DFT results

compound, space group, case, theory, remark, result
"rearranged form of amorphous SiO2 with F, after replacing 4.1 O per nm² by 2 F each", -, "reaction O(surface) + 2 HF(g) → 2 F(surface) + H2O(g), 1.45 nm² cell", rev-vdW-DF2//r²SCAN+rVV10, "not checked against measurements; a rebuilt layer, which a real surface needn't reach; one patch of a glass that a learned potential made", "average reaction energy from zero to this coverage -0.90 eV; incremental reaction energy, averaged from 2.8 per nm² up to this coverage -0.73 eV"
gas-phase dissociative ionization e⁻ + Si(OEt)2 → Si(OEt) + OEt⁺ (rearranged) + 2 e⁻, -, -, ωB97M-V//ωB97X-D3(BJ), not checked against measurements, thermochemical onset at 0 K 11.05 eV
bare Mo(110) versus amorphous TiO2 with 4.1 OH per nm², -, "initial uptake of MoCl5 after the inhibitor (dimethylamino)trimethylsilane (100 Pa; a full layer wherever it stays), precursor at 10 Pa", transition-state theory on rev-vdW-DF2//r²SCAN+rVV10 (no better than guessing on published processes), "this method missed its lab check on sticking probabilities; first steps on ideal surfaces, not a film's selectivity; one patch of a glass that a learned potential made; the limits are for a further step that takes 1 s or no time; this approach missed its lab check on selectivity; uptake on Mo(110) may be too high; uptake on TiO2 may be too high", lower limit of the common logarithm of the Mo(110)-to-TiO2 uptake-rate ratio at 250 °C 9.0; lower limit of the common logarithm of the Mo(110)-to-TiO2 uptake-rate ratio at 400 °C 8.2; upper limit of log10(R_Mo(110)/R_TiO2) for uptake at 250 °C 10.5; upper limit of log10(R_Mo(110)/R_TiO2) for uptake at 400 °C 9.3
bare W(110), -, "methoxo(methyl)bis(methylcyclopentadienyl)hafnium adsorbed on a full inhibitor layer of ethanol (bound by EtOH → C2H5O* + ½ H2; 6.7 per nm²), 1.48 nm² cell, gas at 10 Pa", transition-state theory on rev-vdW-DF2//r²SCAN+rVV10, not checked against measurements; with estimated vibrations, "log10 of the equilibrium fractional coverage of the molecular (non-dissociated) precursor state at 250 °C, ignoring its reactions -9.6"
the gas-phase dissociative ionization e⁻ + InH2(OiPr) → InH2⁺ + OiPr + 2 e⁻, -, -, PBE0-D3(BJ)//ωB97X-D3(BJ), not checked against measurements, thermochemical onset at 0 K 9.92 eV
the gas-phase ion-pair formation e⁻ + MoEtCl3 → MoCl3⁻ + C2H5⁺ + e⁻, -, -, ωB97M-V//ωB97X-D3(BJ), not checked against measurements, thermochemical onset at 0 K 7.60 eV
CF adsorbed on bare α-Al2O3(0001), -, "coverage 0.73 per nm², reacted: split into C (on Al and O) and F (on Al), 1 C-F bond opened", RPBE-D3//r²SCAN+rVV10, not checked against measurements; other products may be lower, "energy of reactive adsorption from the gas phase, negative for exothermic adsorption -2.66 eV"
interstitial hydrogen in amorphous indium gallium zinc oxide (In:Ga:Zn = 1:1:4), -, "0 charge state, H coordinated to two Zn (1.77, 2.02 Å) and one In (2.41 Å), nearest O 2.36 Å from H", DFT (r2SCAN), a learned potential made the glass, H Bader charge -0.28 e
dimerized Ge(100)-(2×1) with one terminal Ge-F bond per dimer atom, -, "etch step (*Ge)2(*GeF)GeF + HF(g) → (*Ge)2GeF2 + *GeHF (HF breaking the Ge-Ge dimer bond), computational cell spanning 1.28 nm² in the surface plane", r²SCAN+rVV10, "its k-points omit Γ, so the gap may be too wide", "theoretical thin-slab energy gap before the reaction step, taking surface states into account 1.35 eV; theoretical thin-slab band gap including surface states at the transition state 1.19 eV; theoretical electronic band gap of the product-adsorbed thin slab, with surface states included 1.39 eV"
Mo(CO)2(ads) → Mo(CO)(ads) + CO(ads) on Mo3Si(110) with Si termination, -, -, r²SCAN+rVV10//rev-vdW-DF2, this method puts whole depositions too far uphill, ΔE of reaction with adsorbates at infinite separation 0.18 eV
alpha-AlF3, "R-3c, No. 167", As_Al center, DD-RSH-CAM, -, As–F nearest-neighbour bond length for charge +2 1.69 Å; displacement of As from the lattice site in charge state +2 0.00 Å; As–F nearest-neighbour bond length for charge 0 1.97 Å; displacement of As from the lattice site in charge state 0 0.00 Å; As–F nearest-neighbour bond length for charge -1 2.01 Å; displacement of As from the lattice site in charge state -1 0.02 Å
CNH2 adsorbed on Si/Ti-terminated C54-TiSi2(131) (axes a < b < c), -, -, RPBE//rev-vdW-DF2, the same calculation in rev-vdW-DF2 missed its lab check, "ΔEf (vs. CH4(g), NH3(g), H2(g)) 1.60 eV"
TaN, "P-62m, No. 189", interstitial hydrogen diffusion, DFT (r2SCAN), not checked against measurements, migration barrier for 3D diffusion without ZPE correction 3.07 eV; activation barrier for 3D migration including zero-point vibrational energy 3.12 eV
the aqueous cleavage of the Si-O bond of Si(OSiH3)2(CH3)-OSiH3 (a cluster model of a low-k organosilicate) by water (helped by ethylenediamine), -, "3 further explicit waters, etchant at 1 mol/L, associative path", LC-ωPBE-D3(BJ)/SMD//B3LYP-D4, this method missed its lab check; the change with temperature is unreliable, log10 of the Eyring rate constant per bond (s⁻¹) at 80 °C and 1 M etchant 1.8
initially bare bixbyite Y2O3(111) surface at an adsorbed HCl coverage of 6.2 nm⁻², -, simulation cell with a 1.94 nm² cross-section parallel to the surface, r²SCAN+rVV10, "a rebuilt layer, which a real surface needn't reach", "Q_Bader (mean, before modification) of surface Y that ends up bonded to 1 added Cl 2.20 e; Q_Bader (mean, after modification) of surface Y bonded to 1 added Cl 2.24 e; mean Y–O back-bond length before modification, for back bonds that stay intact, surface Y bonded to 1 of the added Cl 2.281 Å; dbb(Y–O), mean over intact back bonds, after modification, surface Y bonded to 1 added Cl 2.321 Å"
HfMo2, "Fd-3m, No. 227", "Fuchs–Sondheimer p = 0, no grain-boundary scattering, averaged over orientations", PBEsol + a Boltzmann size-effect model, not checked against measurements; its bulk resistivity comes from a calculation that missed its lab check, thin-film resistivity at 295 K and 5 nm thickness 22.7 μΩ·cm; thin-film resistivity at 295 K and 10 nm thickness 17.4 μΩ·cm; thin-film resistivity at 295 K and 20 nm thickness 14.5 μΩ·cm; thin-film resistivity at 295 K and 50 nm thickness 12.8 μΩ·cm
Be + Cl system (two neutral atoms in free space), -, "most stable electronic state found, E = 0 for the dissociated atoms", scalar-relativistic CCSD(T), not checked against measurements, interatomic potential energy U(r) at r = 1.3 Å 1.692 eV; interatomic potential energy U(r) at r = 1.4 Å -0.931 eV; interatomic potential energy U(r) at r = 1.5 Å -2.490 eV
Li interstitial in a-Si4O5N2, -, EF − E_VBM = Eg/2, DD-PBE0 on r²SCAN geometries, not checked against measurements; a learned potential made the glass, q of the most stable charge state 1 e
Sn–N bond scission in Sn(OH)3-NHSn(OH)3 (oxidized Sn nitride surface cluster) by aqueous HF in the presence of H3O⁺, -, "3 more waters included explicitly, 1 mol dm⁻³ etchant with its components already associated, metal first takes up the new ligand", PBE0-D3(BJ)/SMD//B3LYP-D4, "this method missed its lab check; includes the metal's uptake of water; the metal may hold too few waters; forms with a further bridge, which can be much lower, were left out", "Gibbs energy change ΔG for forming the prereaction complex from the separated reactants at 25 °C -98.5 kJ/mol; ΔG of TS1 for Sn-F bond formation at 25 °C with respect to the separate reactants -78.4 kJ/mol; ΔG of the intermediate vs. separated reactants (bond intact, new ligand other than H2O on the metal, 25 °C) -145.7 kJ/mol; Gibbs free energy of TS2 (Sn–N bond cleavage) relative to the separated reactants at 25 °C -73.8 kJ/mol; Gibbs free energy of the product complex relative to the separated reactants at 25 °C -147.0 kJ/mol"
polar orthorhombic ZrO2 (space group 29) with cation-site Y at 6.25% and compensating O vacancies on 1.56% of the O sublattice, -, "(001) film, -2% biaxial strain, Zr30Y2O63 SQS cell, homogeneous polarization switching via the tetragonal phase", r²SCAN+rVV10, -, transition-state cell volume normalized per cation site 33.32 Å³; theoretical energy gap (at the transition state) 4.05 eV
reaction IrH(PF3)4(g) + 10 Al(CH3)2Cl(g) + 13 H2(g) → IrAl(s) + 5 Al(CH3)Cl2(g) + 4 AlF3(g) + 15 CH4(g) + 4 PH3(g), -, -, RPBE//rev-vdW-DF2, "this method missed its lab check, putting depositions too far uphill", ΔEel for the reaction -19.71 eV; reaction free energy at 200 °C with each gas at 1 bar -20.48 eV; reaction free energy at 300 °C with each gas at 1 bar -20.88 eV; reaction free energy at 400 °C with each gas at 1 bar -21.21 eV
adsorbed CHCHCHCHCH on Ni–Si-terminated NiSi(010) (lattice constants ordered b < a < c), -, -, rev-vdW-DF2, this method missed its lab check; the surface itself rearranges, formation energy w.r.t. CH4(g) + H2(g) 4.58 eV
"AlMe2(OiPr) adsorbed on Ru(0001), with a quarter layer of O in hcp hollows (2×2)", -, "non-dissociative adsorption, θ = 0.99 nm⁻²", vdW-DF2, -, d_min(Al_ads-O_surf) 1.89 Å
3-monolayer WS2 film with AbA–BcB–CaC stacking order, -, "notation starts at the bottom, capitals mark anions, subject to a perpendicular field D/ε0, positive when directed upward, structure kept fixed", HSE06 on r²SCAN+rVV10 geometries, not checked against measurements, theoretical bandgap at an external field of -2 V/nm 1.565 eV; theoretical bandgap at an external field of 0 V/nm 1.749 eV; theoretical bandgap at an external field of 2 V/nm 1.428 eV